Computed values

According to DFT (r2SCAN), Sn-doped In<sub>2</sub>O<sub>3</sub> (Ia-3, 9.5×10²⁰ cm⁻³, 3.12% of In sites substituted) (dopants: neutral and periodic, site neighbors: 6 O, lattice: undoped r2SCAN, site symmetry: -3, SOC: off) (remark: not checked against measurements; another form is close in energy, and other methods may prefer it) has a shift of the valence band maximum on doping, referenced to the host atomic cores of -0.039 eV, a spectral weight retained by the valence band edge of 96 %, a Sn character of the VBM of 0.1 %, a CBM energy of the doped crystal relative to the pristine CBM, after alignment at the host cores of -0.092 eV, a conduction-band-edge spectral weight after doping of 99 % and a fraction of the conduction band edge state on tin of 2.3 %.

According to r2SCAN+rVV10, the etch step HBr(g) → Br (on 1 Pt) + H (on 1 O) (HBr splitting its H-Br bond, starting over Pt and O) on Pt(111), with a quarter layer of O in fcc hollows (2×2) (1.07 nm^2 surface supercell) (remark: not checked against measurements; its electronic state is in doubt) has an initial-state adsorption energy E<sub>ads</sub> (negative values indicate binding) of -0.59 eV and a reaction energy ΔE<sub>r</sub> from the isolated reactants to the product of -1.31 eV.

At the optB88-vdW//r2SCAN+rVV10 level, the reaction [C2H3O2]* + Ru(dmbd)(CO)3 → [C2H3O2]Ru(dmbd)(CO)2* + CO (Ru(dmbd)(CO)3 = tricarbonyl(2,3-dimethylbutadiene)ruthenium) at a full inhibitor layer of acetic acid (bound by AcOH → C2H3O2* + ½ H2; 6.7 per nm²) on clean Cu(111) (simulation cell cross-section 1.48 nm²) (remark: not checked against measurements; an unconfirmed saddle) shows an E<sub>TS</sub> relative to the separated reactants of 1.24 eV and a surface reaction barrier starting from the adsorbed state of 1.81 eV.

According to r2SCAN with HSE06 band edges, Ge on P's site in zinc-blende AlP in F-43m (remark: this method missed its lab check) has an E(+1/0) - E<sub>VBM</sub> of 0.41 eV, an E<sub>CBM</sub> - E(+1/0) of 1.87 eV, an E(0/-1) - E<sub>VBM</sub> of 0.97 eV and an E<sub>CBM</sub> - E(0/-1) of 1.31 eV.

According to PBE0-D4//rev-vdW-DF2, the sublimation of crystalline Ir<sub>4</sub>F<sub>20</sub> as intact molecules (hypothetical P21/c molecular crystal with 2 formula units in the primitive cell, packing taken from the Rh analog) (remark: the same calculation in rev-vdW-DF2 missed its lab check on differences between like compounds) has a magnitude of the static lattice energy (vibrations neglected) of 108.6 kJ mol⁻¹, a subl. enthalpy (298 K) of 103.7 kJ mol⁻¹ and a D4 dispersion contribution to the static sublimation energy of 130.3 kJ mol⁻¹.

At the transition-state theory with Eckart tunneling on ωB97M-V//ωB97X-D3(BJ) level, the gas-phase ligand exchange WH2Cp2 + Zn(C2H5)2 → WH(C2H5)Cp2 + ZnH(C2H5) (remark: not checked against measurements; part of the path wasn't followed, so the barrier may be higher) shows a log10 of the fraction of collisions leading to reaction at 100 °C (high-pressure limit) of -24.5, a log10 of the fraction of collisions leading to reaction at 200 °C (high-pressure limit) of -20.7, a log10 of the fraction of collisions leading to reaction at 300 °C (high-pressure limit) of -18.3 and a log10 of the fraction of collisions leading to reaction at 400 °C (high-pressure limit) of -16.5.

At the rev-vdW-DF2 level, the reaction Ru(Me-amd)2(CO)2* → Ru(CH3NC(CH3)NCH2)(Me-amd)(CO)2* + H* on Ru(0001) (Me-amd: N,N'-dimethylacetamidinate) (remark: this method puts whole depositions too far uphill) shows a ΔE of reaction with adsorbates at infinite separation of -1.57 eV.

At the hybrid DFT (HSE06) level, a ruthenium-on-copper substitution in cuprite copper(I) oxide shows a highest thermodynamically stable charge state of 1 e and a minimum stable charge state of -1 e.

According to DFT-LDA, a bilayer of MoSSe (S-Mo-Se from the bottom) on WSe2 in AbA AcA stacking (sites lettered from the bottom, anions in capitals, strained to a common lattice) (remark: not checked against measurements) has a ΔE relative to AbA BaB stacking of 73.78 meV per unit cell, a perpendicular distance between facing atomic planes of neighbouring layers of 3.659 Å and an electrostatic potential step Δφ across the slab (vacuum above minus below) of 626.9 mV.

At the DFT (r2SCAN) level, O interstitial in 1:2:1 (In:Ga:Zn) amorphous In-Ga-Zn oxide (at a site where it rests at charge 0 as a peroxide ion, with O bonded to Zn at 2.00 Å, Zn at 2.03 Å, Zn at 2.14 Å, and O bonded to Ga at 2.03 Å) (remark: a learned potential made the glass; not checked against measurements, and a related check on crystals missed; one site in one model) shows an E(0/-2) - E<sub>VBM</sub> of 0.84 eV.

At the PBEsol ΔSCF on r2SCAN geometries level, a vacant oxygen site next to a vacant oxygen site in quartz (silica) in P3<sub>2</sub>21 (charge +2, atom: O with 3 Si at 1.77 to 1.81 Å, 1.8 Å from the defect) (remark: such values missed their lab check; an unsure alignment) shows an O 1s core-level shift relative to the perfect crystal of 3.42 eV.

At the DFT (r2SCAN) level, MnP-type palladium monosilicide (crystal structure from r2SCAN, cell edges b, a, c in order of increasing length) shows a specific Sharvin conductance, (001) plane of 0.459 ×10¹⁵ S/m², a specific Sharvin conductance, (100) plane of 0.612 ×10¹⁵ S/m², a specific Sharvin conductance, (010) plane of 0.496 ×10¹⁵ S/m², a specific Sharvin conductance, (110) plane of 0.543 ×10¹⁵ S/m², a specific Sharvin conductance, (101) plane of 0.581 ×10¹⁵ S/m² and a specific Sharvin conductance, (011) plane of 0.502 ×10¹⁵ S/m².